Computed values

Within RPBE-D3//r²SCAN+rVV10, Ta(NMe2)5 adsorbed on β-Si3N4(0001) with 6.0 OH and 6.0 NH per nm² (0.67 intact molecules per nm²) (remark: not checked against measurements; the surface is metastable, as it has a lower form; at best metastable, as a reacted form is lower in r2SCAN+rVV10) is found to have an adsorption energy, defined as E(adsorbate/surface) − E(surface) − E(free adsorbate) of -0.83 eV. Within optB88-vdW//rev-vdW-DF2, Al(Me-amd)(C2H5)2 adsorbed on Al/Ir-terminated IrAl(110) (Me-amd: N,N'-dimethylacetamidinate) (remark: the same calculation in rev-vdW-DF2 missed its lab check) is found to have an energy of adsorption (negative = exothermic) of -2.16 eV and an energy of formation from Al(s), CH4(g), NH3(g) and H2(g) of 3.66 eV. MeSO3H adsorbed on amorphous SiO2 with 4.1 OH per nm² (0.69 intact molecules per nm²) was studied in rev-vdW-DF2//r²SCAN+rVV10 (remark: the same calculation in r2SCAN+rVV10 missed its lab check; distant slab atoms move, so it may depend on the cell's size; one small patch, and a learned potential made the glass; the surface is metastable, as it has a lower form), where its adsorption energy, defined as E(adsorbate/surface) − E(surface) − E(free adsorbate) equals -1.06 eV. Within r²SCAN+rVV10, C2H2 on Si0.5Ge0.5(100)-(2×1):H, one H on every dimer atom (0.82 intact molecules per nm²) (remark: not checked against measurements; one random arrangement of the alloy; at best metastable, as a reacted form is lower in r2SCAN+rVV10) is found to have an adsorption energy, defined as E(adsorbate/surface) − E(surface) − E(free adsorbate) of -0.14 eV.